First-principles data

Within DFT-r2SCAN, the (114) facet of Lu₆RhN₄ in I4/mmm is found to have an electron work function of 2.55 eV.
palladium(IV) oxide (PdO₂) in Fd-3m (temperature: 300, carriers: electrons, doping: 19) was studied in AMSET in r2SCAN with spin-orbit coupling, where its electron mobility at 300 K (AMSET) equals 112 cm² V⁻¹ s⁻¹, its AMSET thermopower at n = 10¹⁹ cm⁻³ and T = 300 K equals -437 uV/K and its AMSET power factor at 300 K and optimal electron doping equals 52.5 μW/(cm K²).
Ag₂ZnGa in Pmm2 was studied in r2SCAN+rVV10, from the Fermi surface, where its mean intraband plasma frequency equals 7.94 eV.
CuRuSe₄ in P2₁/c was studied in DFT-r2SCAN, where its enthalpy of formation equals -0.32 eV atom⁻¹.
Within DFT-r2SCAN, silver metasilicate (Ag₂SiO₃) in P2₁2₁2₁ is found to have an incompressibility of 98 GPa.
Within DFT-r2SCAN, the (001) facet of Na₂GaAlSn₄ in P2₁ is found to have a surface energy σ of 0.68 J m⁻².
SbICl₂ in P2₁/c was studied in HSE06+D3, where its frequency of the highest optical mode at Γ calculated with the HSE06 hybrid functional, neglecting LO–TO splitting equals 334 1/cm, its strongest IR line intensity normalized to the sum of all IR intensities, calculated with HSE06 equals 36 %, its integrated molar absorption coefficient of the strongest IR line at the HSE06 level equals 252 km/mol per formula unit, its total IR intensity per unit volume (HSE06) equals 5.54 km/mol per Å³ and its HSE06 frequency of the most intense IR mode equals 290 1/cm.
Within AMSET without the carriers' screening of phonons (r2SCAN's bands fitted to HSE06's, with spin-orbit coupling), orthorhombic distrontium germanide is found to have an AMSET-calculated mobility at 600 K for an electron concentration of 10¹⁹ cm⁻³ of 46 cm² V⁻¹ s⁻¹.
Nb₂OF₄ in Im-3m was studied in DFT-r2SCAN, where its majority-minus-minority spin polarisation of the current equals -43 %, its ħω_p (minimum over directions) equals 2.19 eV, its maximum directional plasma frequency ωp,max equals 2.19 eV, its ρ0λ equals 29.1 10⁻¹⁶ Ω m², its resistivity–mean free path product along the most favorable axis equals 29.1 10⁻¹⁶ Ω m² and its resistivity scaling figure of merit ρ0 × λ (worst axis) equals 29.1 10⁻¹⁶ Ω m².
Within r2SCAN+rVV10, ordered YSe₀.₇₅S₀.₂₅ in Cmmm is found to have a cell volume per atom of 23.1 Å³/atom.
K₆Mg₃As₄S₁₂ in I-43d (temperature: 300) was studied in DFT-r2SCAN, where its lattice thermal conductivity along the most conductive direction at 300 K (BTE, r2SCAN) equals 0.37 W/m-K, its isotopically pure average lattice thermal conductivity at 300 K (r2SCAN, BTE) equals 0.37 W/m-K, its relative weight of four-phonon processes in the scattering of heat-conducting phonons at 300 K (r2SCAN Boltzmann transport) equals 18.9 %, its cutoff MFP giving half of the total lattice thermal conductivity at 300 K by the BTE with the r2SCAN meta-GGA equals 10.2 nm, its r2SCAN phonon thermal conductivity in the a direction at 300 K from Boltzmann transport theory equals 0.37 W/m-K and its lattice thermal cond. κ_latt ∥ b (T = 300 K, r2SCAN, Boltzmann eq.) equals 0.37 W/m-K.
Within DFT-r2SCAN, TiSn₂O₄ in P4₂/mbc is found to have a cell volume per atom of 15.4 Å³/atom.
RaNiO₃ in P6₃/mmc was studied in DFT-HSE06, where its net magnetization equals 0.00 μB/atom.
Within DFT-r2SCAN, the (111) facet of Mg₆Pt₅H₇ in C2/m is found to have an electron work function of 3.86 eV.
TlPb₆BiNiSi₆O₂₁ in P-1 was studied in DFT-r2SCAN, where its cell volume per atom equals 14.9 Å³/atom.
Y₄ZrN₅ in I4/m was studied in r2SCAN+rVV10, from the optical spectrum, where its intraband plasma energy ħω_p equals 4.06 eV.
Within DFT-r2SCAN, HfTi₂C₃ in P-3m1 is found to have an enthalpy of formation of -0.97 eV atom⁻¹.
Within strained cells' levels (r2SCAN, without spin-orbit coupling), BeTe in P63mc is found to have a deformation potential constant for holes of 2.7 eV.
Within r2SCAN+rVV10, HgW2Te4 in R-3m is found to have an incompressibility of 37 GPa.
La3Ru4Ir4B6 in Fmmm was studied in r2SCAN, with independent particles, where its optical constant k of the film at 365 nm equals 2.53 and its film n at 365 nm equals 2.94.
Cu₃Sn₂Si₃P₆ in I-43m was studied in r2SCAN+rVV10, where its enthalpy of formation equals -0.15 eV atom⁻¹.
Ba₅ZrNb₃O₁₃ in I4mm (spin-orbit: if heavy) was studied in DFT-r2SCAN, where its r2SCAN resistivity of a square wire of width 8 nm at 300 K, including any spin-orbit correction equals 29.8 μΩ-cm.
Within DFT-r2SCAN, In₆GaSnO₁₂ in R-3 is found to have a density of 6.90 g/cm³, an energy relative to the most stable decomposition products of 65 meV per atom, an energy of cohesion of 4.52 eV atom⁻¹ and a DOS at the Fermi level of 0.05 per eV per atom.
K₇GaAs₂ in Immm was studied in DFT-r2SCAN, where its density equals 1.53 g/cm³.
Within DFT-r2SCAN, the (102) facet of chalcopyrite ZnGeSb₂ in I-42d is found to have a surface energy σ of 0.61 J m⁻².
Li₂B in R3m was studied in r2SCAN+rVV10, where its second-largest principal plasma energy ħω_p as a fraction of the largest equals 1, its total solar absorptance of a smooth, flat surface equals 25 %, its daylight transmittance at a film thickness of 10 nm equals 68 %, its quasi-static Q_LSPR (−ε1/ε2) at 633 nm equals 2.97, its optical reflectance for 633 nm light equals 84 % and its difference in %R between polarizations (λ = 633 nm) equals 1 points.
Within DFT-HSE06, GaGe₈As in Imm2 is found to have a theoretical direct gap Eg^dir of 0.74 eV.
ZrPdPb in F-43m was studied in DFT-r2SCAN, where its incompressibility equals 115 GPa.
Within DFT-HSE06, YTa₃S₆ in P6₃22 is found to have a theoretical direct gap Eg^dir of 1.45 eV, a density of 6.90 g/cm³ and an energy relative to the most stable decomposition products of -75 meV per atom.
TaNb5Sn2 in P42/mcm was studied in DFT-r2SCAN, where its incompressibility equals 175 GPa.
Co₄NiBe₃GeSi in R3m was studied in DFT-r2SCAN, where its incompressibility equals 210 GPa.
Ta₅C₄S₂ in R-3m was studied in r2SCAN+D4, where its enthalpy of formation equals -0.85 eV atom⁻¹.